rev-vdW-DF2 gives pseudomorphic Ru/Au(111) (remark: the same calculation in r2SCAN+rVV10 missed its lab check on wetting) an energy per atom to add monolayer 1 from the unstrained bulk metal (negative if it wets) of 1.82 eV, an energy per atom to add monolayer 2 from the unstrained bulk metal of -0.22 eV, an energy per atom to add monolayer 3 from the unstrained bulk metal of 0.24 eV, a change in surface energy from the first monolayer, against the bulk metal of 3.94 J/m², a binding energy per atom of the first monolayer against free atoms (positive if bound) of 5.34 eV and an energy per atom to bury the first monolayer under the substrate's top layer of -0.63 eV.
rev-vdW-DF2 gives pseudomorphic Au/W(110) (remark: the same calculation in r2SCAN+rVV10 missed its lab check on wetting) an energy per atom to add monolayer 1 from the unstrained bulk metal (negative if it wets) of -0.61 eV, an energy per atom to add monolayer 2 from the unstrained bulk metal of -0.07 eV, an energy per atom to add monolayer 3 from the unstrained bulk metal of 0.04 eV, a change in surface energy from the first monolayer, against the bulk metal of -1.37 J/m², a binding energy per atom of the first monolayer against free atoms (positive if bound) of 3.98 eV and an energy per atom to bury the first monolayer under the substrate's top layer of 1.63 eV.
r²SCAN+rVV10 predicts that pseudomorphic Re on Au(100) (remark: this method missed its lab check on wetting) has an energy per atom to add monolayer 1 from the unstrained bulk metal (negative if it wets) of 2.72 eV, an energy per atom to add monolayer 2 from the unstrained bulk metal of -0.83 eV, an energy per atom to add monolayer 3 from the unstrained bulk metal of 0.77 eV, a change in surface energy from the first monolayer, against the bulk metal of 5.19 J/m², a binding energy per atom of the first monolayer against free atoms (positive if bound) of 5.24 eV and an energy per atom to bury the first monolayer under the substrate's top layer of -1.10 eV.
RPBE predicts that pseudomorphic Ni/Zn(0001) (remark: the same calculation in r2SCAN+rVV10 missed its lab check on wetting) has an energy per atom to add monolayer 1 from the unstrained bulk metal (negative if it wets) of 0.52 eV, an energy per atom to add monolayer 2 from the unstrained bulk metal of 0.12 eV, an energy per atom to add monolayer 3 from the unstrained bulk metal of 0.06 eV, a change in surface energy from the first monolayer, against the bulk metal of 1.34 J/m², a binding energy per atom of the first monolayer against free atoms (positive if bound) of 3.61 eV and an energy per atom to bury the first monolayer under the substrate's top layer of -0.66 eV.
GGA-PBEsol gives pseudomorphic Ni on bare c-TaN(100) (remark: the same calculation in r2SCAN+rVV10 missed its lab check on wetting; depends on the slab's thickness, as the crystal is unstable; a soft, vacancy-free slab, unlike the real crystal; the slab's layers can slide, which moves energies by 0.2 eV) an energy per atom to add monolayer 1 from the unstrained bulk metal (negative if it wets) of 0.75 eV, a change in surface energy from the first monolayer, against the bulk metal of 1.24 J/m² and a binding energy per atom of the first monolayer against free atoms (positive if bound) of 4.71 eV.
r²SCAN+rVV10 gives pseudomorphic Ag on Zr(0001) (remark: this method missed its lab check on wetting; the slab's magnetism may be an artefact) an energy per atom to add monolayer 1 from the unstrained bulk metal (negative if it wets) of -0.31 eV, an energy per atom to add monolayer 2 from the unstrained bulk metal of 0.20 eV, an energy per atom to add monolayer 3 from the unstrained bulk metal of 0.23 eV, a change in surface energy from the first monolayer, against the bulk metal of -0.56 J/m², a binding energy per atom of the first monolayer against free atoms (positive if bound) of 3.49 eV and an energy per atom to bury the first monolayer under the substrate's top layer of 0.76 eV.
r²SCAN+rVV10 gives Cu grown pseudomorphically on fcc Co(110) (remark: this method missed its lab check on wetting) an energy per atom to add monolayer 1 from the unstrained bulk metal (negative if it wets) of -0.11 eV, an energy per atom to add monolayer 2 from the unstrained bulk metal of -0.08 eV, an energy per atom to add monolayer 3 from the unstrained bulk metal of -0.01 eV, a change in surface energy from the first monolayer, against the bulk metal of -0.21 J/m², a binding energy per atom of the first monolayer against free atoms (positive if bound) of 4.25 eV and an energy per atom to bury the first monolayer under the substrate's top layer of 0.50 eV.
RPBE predicts that pseudomorphic Pd on Mo(110) (remark: the same calculation in r2SCAN+rVV10 missed its lab check on wetting; this method wrongly makes the bulk metal magnetic) has an energy per atom to add monolayer 1 from the unstrained bulk metal (negative if it wets) of -0.80 eV, an energy per atom to add monolayer 2 from the unstrained bulk metal of 0.03 eV, an energy per atom to add monolayer 3 from the unstrained bulk metal of 0.12 eV and a change in surface energy from the first monolayer, against the bulk metal of -1.79 J/m².
r²SCAN+rVV10 predicts that pseudomorphic Zn/Ta(110) (remark: this method missed its lab check on wetting) has an energy per atom to add monolayer 1 from the unstrained bulk metal (negative if it wets) of -0.55 eV, an energy per atom to add monolayer 2 from the unstrained bulk metal of 0.04 eV, an energy per atom to add monolayer 3 from the unstrained bulk metal of 0.06 eV, a change in surface energy from the first monolayer, against the bulk metal of -1.16 J/m², a binding energy per atom of the first monolayer against free atoms (positive if bound) of 2.24 eV and an energy per atom to bury the first monolayer under the substrate's top layer of 1.13 eV.
RPBE predicts that pseudomorphic Pt on W(100) (remark: the same calculation in r2SCAN+rVV10 missed its lab check on wetting) has an energy per atom to add monolayer 1 from the unstrained bulk metal (negative if it wets) of -1.40 eV, an energy per atom to add monolayer 2 from the unstrained bulk metal of -0.15 eV, an energy per atom to add monolayer 3 from the unstrained bulk metal of 0.36 eV, a change in surface energy from the first monolayer, against the bulk metal of -2.19 J/m², a binding energy per atom of the first monolayer against free atoms (positive if bound) of 6.22 eV and an energy per atom to bury the first monolayer under the substrate's top layer of 2.02 eV.
rev-vdW-DF2 predicts that pseudomorphic V/Cu(110) (remark: the same calculation in r2SCAN+rVV10 missed its lab check on wetting) has an energy per atom to add monolayer 1 from the unstrained bulk metal (negative if it wets) of 1.16 eV, an energy per atom to add monolayer 2 from the unstrained bulk metal of -0.08 eV, a change in surface energy from the first monolayer, against the bulk metal of 2.01 J/m² and an energy per atom to bury the first monolayer under the substrate's top layer of -0.54 eV.
r²SCAN+rVV10 predicts that Ni grown pseudomorphically on fcc Co(111) (remark: this method missed its lab check on wetting) has an energy per atom to add monolayer 1 from the unstrained bulk metal (negative if it wets) of -0.17 eV, an energy per atom to add monolayer 2 from the unstrained bulk metal of 0.09 eV, an energy per atom to add monolayer 3 from the unstrained bulk metal of -0.03 eV, a change in surface energy from the first monolayer, against the bulk metal of -0.50 J/m², a binding energy per atom of the first monolayer against free atoms (positive if bound) of 5.01 eV and an energy per atom to bury the first monolayer under the substrate's top layer of 0.24 eV.
RPBE gives pseudomorphic W/Zn(0001) (remark: the same calculation in r2SCAN+rVV10 missed its lab check on wetting) an energy per atom to add monolayer 1 from the unstrained bulk metal (negative if it wets) of 1.65 eV, an energy per atom to add monolayer 2 from the unstrained bulk metal of 0.49 eV, a change in surface energy from the first monolayer, against the bulk metal of 4.27 J/m², a binding energy per atom of the first monolayer against free atoms (positive if bound) of 6.00 eV and an energy per atom to bury the first monolayer under the substrate's top layer of -0.55 eV.
rev-vdW-DF2 gives pseudomorphic Ru on Cu(111) (remark: the same calculation in r2SCAN+rVV10 missed its lab check on wetting) an energy per atom to add monolayer 1 from the unstrained bulk metal (negative if it wets) of 0.93 eV, an energy per atom to add monolayer 2 from the unstrained bulk metal of 0.17 eV, an energy per atom to add monolayer 3 from the unstrained bulk metal of 0.26 eV, a change in surface energy from the first monolayer, against the bulk metal of 2.66 J/m², a binding energy per atom of the first monolayer against free atoms (positive if bound) of 6.23 eV and an energy per atom to bury the first monolayer under the substrate's top layer of -0.13 eV.
RPBE predicts that pseudomorphic Al/Ir(100) (remark: the same calculation in r2SCAN+rVV10 missed its lab check on wetting) has an energy per atom to add monolayer 1 from the unstrained bulk metal (negative if it wets) of -1.23 eV, an energy per atom to add monolayer 2 from the unstrained bulk metal of -0.21 eV, an energy per atom to add monolayer 3 from the unstrained bulk metal of -0.01 eV, a change in surface energy from the first monolayer, against the bulk metal of -2.61 J/m², a binding energy per atom of the first monolayer against free atoms (positive if bound) of 4.39 eV and an energy per atom to bury the first monolayer under the substrate's top layer of -0.27 eV.
rev-vdW-DF2 predicts that pseudomorphic Ti/Fe(100) (remark: the same calculation in r2SCAN+rVV10 missed its lab check on wetting) has an energy per atom to add monolayer 1 from the unstrained bulk metal (negative if it wets) of -0.64 eV, a change in surface energy from the first monolayer, against the bulk metal of -1.30 J/m², a binding energy per atom of the first monolayer against free atoms (positive if bound) of 6.02 eV and an energy per atom to bury the first monolayer under the substrate's top layer of 0.21 eV.
GGA-PBEsol gives pseudomorphic Re/Al(111) (remark: the same calculation in r2SCAN+rVV10 missed its lab check on wetting) an energy per atom to add monolayer 1 from the unstrained bulk metal (negative if it wets) of 1.09 eV, an energy per atom to add monolayer 2 from the unstrained bulk metal of -0.46 eV, an energy per atom to add monolayer 3 from the unstrained bulk metal of 0.30 eV, a change in surface energy from the first monolayer, against the bulk metal of 2.50 J/m², a binding energy per atom of the first monolayer against free atoms (positive if bound) of 7.70 eV and an energy per atom to bury the first monolayer under the substrate's top layer of -1.10 eV.
RPBE predicts that W grown pseudomorphically on clean θ-TaN(0001) with Ta termination (remark: the same calculation in r2SCAN+rVV10 missed its lab check on wetting) has an energy per atom to add monolayer 1 from the unstrained bulk metal (negative if it wets) of 0.33 eV, an energy per atom to add monolayer 2 from the unstrained bulk metal of 0.24 eV, an energy per atom to add monolayer 3 from the unstrained bulk metal of 0.32 eV, a change in surface energy from the first monolayer, against the bulk metal of 0.70 J/m² and a binding energy per atom of the first monolayer against free atoms (positive if bound) of 7.33 eV.
r²SCAN+rVV10 gives pseudomorphic Cu on monolayer h-BN (remark: this method missed its lab check on wetting) an energy per atom to add monolayer 1 from the unstrained bulk metal (negative if it wets) of 0.94 eV, an energy per atom to add monolayer 2 from the unstrained bulk metal of 0.17 eV, an energy per atom to add monolayer 3 from the unstrained bulk metal of -0.02 eV, a change in surface energy from the first monolayer, against the bulk metal of 2.79 J/m² and a binding energy per atom of the first monolayer against free atoms (positive if bound) of 3.19 eV.
GGA-PBEsol gives pseudomorphic Pd on Ti(0001) (remark: the same calculation in r2SCAN+rVV10 missed its lab check on wetting; the slab's magnetism may be an artefact) an energy per atom to add monolayer 1 from the unstrained bulk metal (negative if it wets) of -1.23 eV, an energy per atom to add monolayer 2 from the unstrained bulk metal of 0.33 eV, an energy per atom to add monolayer 3 from the unstrained bulk metal of 0.15 eV, a change in surface energy from the first monolayer, against the bulk metal of -2.71 J/m², a binding energy per atom of the first monolayer against free atoms (positive if bound) of 5.68 eV and an energy per atom to bury the first monolayer under the substrate's top layer of 0.54 eV.
r²SCAN+rVV10 predicts that pseudomorphic Nb/Ir(110) (remark: this method missed its lab check on wetting) has an energy per atom to add monolayer 1 from the unstrained bulk metal (negative if it wets) of -1.29 eV, an energy per atom to add monolayer 2 from the unstrained bulk metal of 0.38 eV, an energy per atom to add monolayer 3 from the unstrained bulk metal of 0.17 eV, a change in surface energy from the first monolayer, against the bulk metal of -1.99 J/m², a binding energy per atom of the first monolayer against free atoms (positive if bound) of 8.05 eV and an energy per atom to bury the first monolayer under the substrate's top layer of -0.35 eV.
r²SCAN+rVV10 gives pseudomorphic Nb/Au(100) (remark: this method missed its lab check on wetting) an energy per atom to add monolayer 1 from the unstrained bulk metal (negative if it wets) of 0.81 eV, an energy per atom to add monolayer 2 from the unstrained bulk metal of -0.31 eV, an energy per atom to add monolayer 3 from the unstrained bulk metal of 0.29 eV, a change in surface energy from the first monolayer, against the bulk metal of 1.55 J/m², a binding energy per atom of the first monolayer against free atoms (positive if bound) of 5.95 eV and an energy per atom to bury the first monolayer under the substrate's top layer of -1.22 eV.
RPBE gives pseudomorphic Pd/Al(110) (remark: the same calculation in r2SCAN+rVV10 missed its lab check on wetting; this method wrongly makes the bulk metal magnetic) an energy per atom to add monolayer 1 from the unstrained bulk metal (negative if it wets) of -1.43 eV, an energy per atom to add monolayer 2 from the unstrained bulk metal of -0.05 eV, an energy per atom to add monolayer 3 from the unstrained bulk metal of 0.06 eV and a change in surface energy from the first monolayer, against the bulk metal of -1.96 J/m².
r²SCAN+rVV10 gives pseudomorphic Pd on Ta(110) (remark: this method missed its lab check on wetting; this method wrongly makes the bulk metal magnetic) an energy per atom to add monolayer 1 from the unstrained bulk metal (negative if it wets) of -1.14 eV, an energy per atom to add monolayer 2 from the unstrained bulk metal of 0.33 eV, an energy per atom to add monolayer 3 from the unstrained bulk metal of 0.17 eV and a change in surface energy from the first monolayer, against the bulk metal of -2.38 J/m².
r²SCAN+rVV10 gives pseudomorphic V/Co(0001) (remark: this method missed its lab check on wetting) an energy per atom to add monolayer 1 from the unstrained bulk metal (negative if it wets) of 0.51 eV, an energy per atom to add monolayer 2 from the unstrained bulk metal of 0.20 eV, an energy per atom to add monolayer 3 from the unstrained bulk metal of 0.28 eV, a change in surface energy from the first monolayer, against the bulk metal of 1.57 J/m², a binding energy per atom of the first monolayer against free atoms (positive if bound) of 4.40 eV and an energy per atom to bury the first monolayer under the substrate's top layer of -0.17 eV.
rev-vdW-DF2 gives pseudomorphic Al/W(100) (remark: the same calculation in r2SCAN+rVV10 missed its lab check on wetting) an energy per atom to add monolayer 1 from the unstrained bulk metal (negative if it wets) of -1.80 eV, an energy per atom to add monolayer 2 from the unstrained bulk metal of 0.07 eV, an energy per atom to add monolayer 3 from the unstrained bulk metal of -0.23 eV, a change in surface energy from the first monolayer, against the bulk metal of -2.87 J/m², a binding energy per atom of the first monolayer against free atoms (positive if bound) of 5.15 eV and an energy per atom to bury the first monolayer under the substrate's top layer of 2.32 eV.
RPBE predicts that pseudomorphic Rh on Au(110) (remark: the same calculation in r2SCAN+rVV10 missed its lab check on wetting) has an energy per atom to add monolayer 1 from the unstrained bulk metal (negative if it wets) of 1.17 eV, an energy per atom to add monolayer 2 from the unstrained bulk metal of 0.41 eV, a change in surface energy from the first monolayer, against the bulk metal of 1.50 J/m², a binding energy per atom of the first monolayer against free atoms (positive if bound) of 3.82 eV and an energy per atom to bury the first monolayer under the substrate's top layer of -0.39 eV.
r²SCAN+rVV10 gives pseudomorphic Re/Rh(100) (remark: this method missed its lab check on wetting) an energy per atom to add monolayer 1 from the unstrained bulk metal (negative if it wets) of 0.60 eV, an energy per atom to add monolayer 2 from the unstrained bulk metal of 0.05 eV, an energy per atom to add monolayer 3 from the unstrained bulk metal of -0.02 eV, a change in surface energy from the first monolayer, against the bulk metal of 1.33 J/m², a binding energy per atom of the first monolayer against free atoms (positive if bound) of 7.36 eV and an energy per atom to bury the first monolayer under the substrate's top layer of -1.13 eV.
rev-vdW-DF2 predicts that pseudomorphic Ni/Ti(0001) (remark: the same calculation in r2SCAN+rVV10 missed its lab check on wetting; the slab's magnetism may be an artefact) has an energy per atom to add monolayer 1 from the unstrained bulk metal (negative if it wets) of -0.40 eV, an energy per atom to add monolayer 2 from the unstrained bulk metal of 0.79 eV, an energy per atom to add monolayer 3 from the unstrained bulk metal of 0.35 eV, a change in surface energy from the first monolayer, against the bulk metal of -0.86 J/m² and an energy per atom to bury the first monolayer under the substrate's top layer of 0.25 eV.
rev-vdW-DF2 gives pseudomorphic Mo on Nb(110) (remark: the same calculation in r2SCAN+rVV10 missed its lab check on wetting) an energy per atom to add monolayer 1 from the unstrained bulk metal (negative if it wets) of 0.27 eV, an energy per atom to add monolayer 2 from the unstrained bulk metal of 0.05 eV, an energy per atom to add monolayer 3 from the unstrained bulk metal of 0.08 eV, a change in surface energy from the first monolayer, against the bulk metal of 0.57 J/m², a binding energy per atom of the first monolayer against free atoms (positive if bound) of 6.49 eV and an energy per atom to bury the first monolayer under the substrate's top layer of -0.33 eV.
rev-vdW-DF2 predicts that pseudomorphic Ag/Pt(100) (remark: the same calculation in r2SCAN+rVV10 missed its lab check on wetting) has an energy per atom to add monolayer 1 from the unstrained bulk metal (negative if it wets) of -0.49 eV, an energy per atom to add monolayer 2 from the unstrained bulk metal of -0.03 eV, an energy per atom to add monolayer 3 from the unstrained bulk metal of 0.01 eV, a change in surface energy from the first monolayer, against the bulk metal of -1.01 J/m², a binding energy per atom of the first monolayer against free atoms (positive if bound) of 3.26 eV and an energy per atom to bury the first monolayer under the substrate's top layer of 0.58 eV.
RPBE gives pseudomorphic V on Au(111) (remark: the same calculation in r2SCAN+rVV10 missed its lab check on wetting) an energy per atom to add monolayer 1 from the unstrained bulk metal (negative if it wets) of 1.20 eV, an energy per atom to add monolayer 2 from the unstrained bulk metal of -0.28 eV, an energy per atom to add monolayer 3 from the unstrained bulk metal of 0.26 eV, a change in surface energy from the first monolayer, against the bulk metal of 2.52 J/m², a binding energy per atom of the first monolayer against free atoms (positive if bound) of 3.63 eV and an energy per atom to bury the first monolayer under the substrate's top layer of -0.87 eV.